Simulation summary

formula, space group, case, theory, remark, surface formation energy [J m⁻²]
Mn3Fe4, I4/mmm, "(101) surface, 8.2 Å film", PET-OMat-S (machine-learned potential), -, 2.56
(101) Ba9In4 surface, "I4/m, No. 87", d_slab = 5.4 Å, DFT (r2SCAN), -, 0.33
(110) Ta3Mo surface, "Fm-3m, No. 225", d_slab = 6.9 Å, DFT (PBEsol), -, 2.76
LaIr, P63/mmc, "(10-10) surface, 11.5 Å film", DFT (PBEsol), -, 1.03
(010) CrCoP surface, "Pnma, No. 62", d_slab = 7.0 Å, PET-OMat-S (machine-learned potential), -, 2.28
SrCo2Ga2, P4/nmm, "(100) surface, 6.2 Å film", DFT (r2SCAN), doubtful: it includes the strain energy of another functional's geometry, 1.00
(100) TiCoGe2 surface, "P4/nmm, No. 129", d_slab = 5.5 Å, PET-OMat-S (machine-learned potential), -, 1.68
Sc2Al3Ge2, C2/m, "(100) surface, 9.6 Å film", r2SCAN+SOC, doubtful: it includes the strain energy of another functional's geometry, 1.27
orthorhombic LuFeO3, Pnma, "(100) surface, 11.0 Å film", optPBE-vdW, doubtful: it includes the strain energy of another functional's geometry, 1.30
(001) Sr2PdO3 surface, "Immm, No. 71", d_slab = 12.7 Å, PET-OMAD-S (machine-learned potential), -, 0.65
(0001) Ta2WCo9 surface, "P-3m1, No. 164", d_slab = 12.4 Å, DFT (PBEsol), -, 3.07
(111) L12 TaRh3 surface, -, d_slab = 13.3 Å, optPBE-vdW, doubtful: it includes the strain energy of another functional's geometry, 2.51
(100) HfTaNb surface, "I4mm, No. 107", d_slab = 5.0 Å, hybrid DFT (HSE06), doubtful: it includes the strain energy of another functional's geometry, 2.08
α-CTa2, P-3m1, "(11-20) surface, 6.2 Å film", DFT (PBEsol), -, 3.90
La2AlSi, P21/m, "(100) surface, 11.7 Å film", r2SCAN+SOC, doubtful: it includes the strain energy of another functional's geometry, 1.13
Ca2LaSbO6, P21/c, "(001) surface, 16.5 Å film", DFT (r2SCAN), "doubtful: the cells may differ in a second way, such as a distortion that only some of them made, so their differences needn't come from the stated change", 1.37